DFT results

Y(Al)–Zr(Al) in wurtzite AlN (P6_3mc, No. 186) (charge -1, spin 1, about Cs symmetry, nucleus: Al with 4 N at 1.88 to 1.90 Å, 5.41 Å from the atom with the most spin, mean of 2 alike) was studied in HSE06 (remark: sensitive to the k-mesh), where its ²⁷Al C_Q equals 1.71 MHz, its EFG asymmetry parameter η equals 0.10, its net unpaired spin inside the atomic Voronoi polyhedron equals 0.002 electrons, its s-projected spin magnetization within the atom's PAW sphere equals 0.001 electrons and its net p-electron spin within the atom's projector augmented-wave sphere equals 0.001 electrons.